DFT results

Compound & Space group & Theory & Colour CIELAB (L*) & Colour CIELAB (a*) & Colour CIELAB (b*) & Colour CIELAB (C*) \\
\hline
Ta$_{11}$Nb$_4$B$_{20}$ & Immm, No. 71 & DFT-r2SCAN & 76 & 3 & 1 & 3 \\
AgAuBi$_6$ & R-3, No. 148 & r2SCAN+rVV10 & 89 & 0.00 & 1 & 1 \\
SrRu$_2$As$_2$ & I4/mmm, No. 139 & DFT-r2SCAN & 72 & -3 & -1 & 3 \\
PdSnTe$_4$ & P2/m, No. 10 & r2SCAN+rVV10 & 89 & -1 & 4 & 4 \\
Nb$_3$CP & Cmcm, No. 63 & DFT-r2SCAN & 78 & 0.00 & 1 & 1 \\
SrAgAu$_4$ & F-43m, No. 216 & DFT-r2SCAN & 79 & 9 & 0.00 & 9 \\
L12 lanthanum tristannide & Pm-3m, No. 221 & DFT-r2SCAN & 87 & -1 & 3 & 3 \\
CaY5Te6 & C2/m & r2SCAN+rVV10 & 47 & 24 & 10 & 26 \\
Zr2AuAl & P4/mmm & DFT-r2SCAN & 78 & 1 & 6 & 6 \\
Zr$_6$IrIn$_2$ & P-62m, No. 189 & DFT-r2SCAN & 76 & 2 & 0.00 & 2 \\
MnCoPdGa & F-43m, No. 216 & DFT-r2SCAN & 78 & -6 & 12 & 13 \\
Ni$_7$Si$_3$ & C2/m, No. 12 & DFT-r2SCAN & 79 & 1 & 6 & 6 \\